Formula	Space group	Case	Functional	Remark	Minimum eigenvalue of ΔP_ij = P_ij(saddle) − ⟨P_ij(ground state)⟩, averaged over orientations, P being the elastic dipole tensor (positive for expansion) [eV]	Middle eigenvalue of ΔP = P_saddle − ⟨P_ground state⟩, with ⟨ ⟩ the average over orientations (positive for lattice expansion) [eV]	Maximum eigenvalue of the elastic dipole difference P_saddle − ⟨P_gs⟩, with ⟨ ⟩ the average over orientations (positive = expansive) [eV]
3C-SiC	F-43m	K migration by the interstitial mechanism, path: the lowest for long-range travel, charge +1	PBEsol	a change of spin could lower the barrier; not checked against measurements	-4.7	2.0	15.7
C	Fd-3m	S–vacancy pair moving on the C sublattice, path: the lowest for long-range travel, charge 0	PBEsol	the same calculation in r2SCAN missed its lab check	-20.9	23.2	39.2
anatase TiO2	-	Ag diffusing interstitially, path: the lowest for long-range travel, charge +1	r2SCAN	not checked against measurements	-6.2	7.6	13.8
monoclinic ZrO2	P2_1/c	Fe diffusing interstitially, path: the lowest for long-range travel along one line, charge +3	HSE06	a change of spin could lower the barrier; a rival form or path lies close; the supercell may bias an open shell's anisotropy; not checked against measurements	-0.3	7.7	19.5
alpha-quartz GeO2	P3_121	Pt diffusing interstitially, path: the lowest for long-range travel along one line, charge +2	PBEsol	a rival form or path lies close; not checked against measurements	-1.1	4.1	4.4
sinoite (Si2N2O)	-	C diffusing interstitially, path: the lowest for long-range travel along one line, charge -2	HSE06	a rival form or path lies close; not checked against measurements	-12.1	-3.2	6.1
HfSiO4	I41/amd	Sb migration by the interstitial mechanism, path: the lowest for long-range travel along one line, charge +3	HSE06	a rival form or path lies close; not checked against measurements	-6.7	-5.5	0.8
theta-Al2O3	C2/m	Sn migration by the interstitial mechanism, path: the lowest for long-range travel along one line, charge 0	PBEsol	a rival form or path lies close; not checked against measurements	-1.8	3.0	6.9
cubic BAs	F-43m	Ti migration by the interstitial mechanism, path: the lowest for long-range travel, charge 0	r2SCAN	a doubtful electronic state; not checked against measurements	-7.3	1.5	25.1
GaAs	-	Zn diffusing interstitially, path: the lowest for long-range travel, charge 0	HSE06	a rival form or path lies close; the same calculation in r2SCAN missed its lab check	-2.1	-1.0	3.1
CuAu-type InGaAs2	-	vanadium diffusing interstitially, an ordered alloy, path: the lowest for long-range travel within one plane, charge +2	HSE06	an unconfirmed saddle; not checked against measurements	3.6	5.1	6.8